DFT results

Within LDA, a Co dopant on a Cu site (CoCu) in chalcopyrite BCuS2 (1 out of 8) is found to have a net spin magnetization integrated over the cell of 1.999 μB and a maximum spin magnetic moment on a single atom of 1.517 μB.

Within PBEsol, a F dopant on an O site (FO) in rutile-type zirconia (P42/mnm) (12.5% F doping) (remark: doubtful) is found to have a net spin magnetization integrated over the cell of 0.479 μB and a maximum spin magnetic moment on a single atom of 0.078 μB.

Within PBEsol, an Au dopant on a Zn site (AuZn) in ilmenite-type zinc metagermanate (1 out of 8) is found to have a net spin magnetization integrated over the cell of 1 μB and a maximum spin magnetic moment on a single atom of 0.506 μB.

Within PBEsol, a Fe dopant on a Be site (FeBe) in β-beryllium oxide (1 out of 16) is found to have a net spin magnetization integrated over the cell of 4 μB, a maximum spin magnetic moment on a single atom of 3.409 μB and a median of the energy distribution of optical transitions of 12.62 eV.

A Sr dopant on a Rb site (SrRb) in BaBr3Rb (Pmmn) (1 out of 6) was studied in PBEsol, where its net spin magnetization integrated over the cell equals 1 μB and its maximum spin magnetic moment on a single atom equals 0.052 μB.

Within AM05, Ta substituting for S in CaSO4 (P6422) (1 in 6) is found to have a net spin magnetization integrated over the cell of 1 μB and a maximum spin magnetic moment on a single atom of 0.139 μB.

Within PBEsol, In substituting for Ni in Ni2GeO4 (Fd-3m) (1 in 8) is found to have a net spin magnetization integrated over the cell of 13.04 μB and a maximum spin magnetic moment on a single atom of 1.542 μB.

Within r2SCAN+D3(BJ), a neutral Mg vacancy in MgAuF5 (P-1) (28-atom cell) is found to have a net spin magnetization integrated over the cell of 2 μB and a maximum spin magnetic moment on a single atom of 0.470 μB.